{"compound": "gas-phase dissociative ionization e⁻ + SnMe3(NMe2) → SnMe2(NMe2)⁺ + CH3 + 2 e⁻", "method": "PBE0-D3(BJ)//ωB97X-D3(BJ)", "remark": "not checked against measurements", "thermochemical threshold energy at 0 K [eV]": 8.70}
{"compound": "gas-phase ion-pair formation e⁻ + SiH2(py) → SiH2⁻ + pyridine⁺ + e⁻", "system": "py: pyridine", "method": "B2GP-PLYP-D3(BJ)//ωB97X-D3(BJ)", "remark": "not checked against measurements", "thermochemical threshold energy at 0 K [eV]": 9.43}
{"compound": "gas-phase dissociative electron attachment e⁻ + Ga(iPr) → Ga + iPr⁻", "method": "r2SCAN-D4//ωB97X-D3(BJ)", "remark": "not checked against measurements", "thermochemical threshold energy at 0 K [eV]": 2.43}
{"compound": "the gas-phase dissociative ionization e⁻ + GeCl3(OSiMe3) → GeCl3⁺ + OSiMe3 + 2 e⁻", "method": "r2SCAN-D4//ωB97X-D3(BJ)", "remark": "not checked against measurements", "thermochemical threshold energy at 0 K [eV]": 12.74}
{"compound": "gas-phase reaction e + SiHClBr → SiClBr + H⁺ + 2e", "method": "r2SCAN-D4//ωB97X-D3(BJ)", "remark": "not checked against measurements", "thermochemical threshold energy at 0 K [eV]": 15.82}
{"compound": "gas-phase dissociative electron attachment e⁻ + Hf(OMe)4(OH2) → Hf(OMe)3(OH2) + OCH3⁻", "method": "r2SCAN-D4//ωB97X-D3(BJ)", "remark": "not checked against measurements", "thermochemical threshold energy at 0 K [eV]": 3.54}
{"compound": "gas-phase DEA reaction GeCl3(NCO) + e⁻ → GeCl2(NCO)⁻ + Cl", "method": "B2GP-PLYP-D3(BJ)//ωB97X-D3(BJ)", "remark": "not checked against measurements", "thermochemical threshold energy at 0 K [eV]": -0.03}
{"compound": "EI fragmentation pathway CuI + e⁻ → Cu⁺ + I + 2e⁻ (gas phase)", "method": "B2GP-PLYP-D3(BJ)//ωB97X-D3(BJ)", "remark": "not checked against measurements; includes a large, rough spin-orbit shift", "thermochemical threshold energy at 0 K [eV]": 10.59}
{"compound": "capture of a free electron by vapor-phase (CF3)2CHOH with dissociation to CF3CHCF3⁻ + OH", "system": "parent molecule: hexafluoroisopropanol", "method": "r2SCAN-D4//ωB97X-D3(BJ)", "remark": "not checked against measurements", "thermochemical threshold energy at 0 K [eV]": 1.34}
{"compound": "the gas-phase dissociative ionization e⁻ + MoH(CO)3 → Mo(CO)3⁺ + H + 2 e⁻", "method": "CCSD(T)//ωB97X-D3(BJ)", "remark": "not checked against measurements", "thermochemical threshold energy at 0 K [eV]": 9.74}
{"compound": "gas-phase DEA reaction SiHFBr + e⁻ → SiHF⁻ + Br", "method": "r2SCAN-D4//ωB97X-D3(BJ)", "remark": "not checked against measurements", "thermochemical threshold energy at 0 K [eV]": 2.10}
{"compound": "gas-phase electron-impact dissociative ionization e + NbO(NH2) → Nb(NH2)⁺ + O + 2e", "method": "r2SCAN-D4//ωB97X-D3(BJ)", "remark": "not checked against measurements", "thermochemical threshold energy at 0 K [eV]": 14.07}
{"compound": "gas-phase reaction e + NbO2 → NbO + O⁺ + 2e", "method": "PBE0-D3(BJ)//ωB97X-D3(BJ)", "remark": "not checked against measurements", "thermochemical threshold energy at 0 K [eV]": 20.09}
{"compound": "reaction Rh(CO)(N2)(g) + e⁻ → Rh(CO)(g) + N2⁺(g) + 2e⁻", "method": "CCSD(T)//ωB97X-D3(BJ)", "remark": "not checked against measurements; some of this molecule's thresholds have a large triples correction", "thermochemical threshold energy at 0 K [eV]": 16.38}
{"compound": "gas-phase dissociative ionization e⁻ + PH2(SiMe3) → PH(SiMe3) + H⁺ + 2 e⁻", "method": "B2GP-PLYP-D3(BJ)//ωB97X-D3(BJ)", "remark": "not checked against measurements", "thermochemical threshold energy at 0 K [eV]": 16.96}
{"compound": "electron-impact fragmentation of VO(NH2) gas into the positive ion VO⁺ and the negative ion NH2⁻", "method": "r2SCAN-D4//ωB97X-D3(BJ)", "remark": "not checked against measurements", "thermochemical threshold energy at 0 K [eV]": 10.24}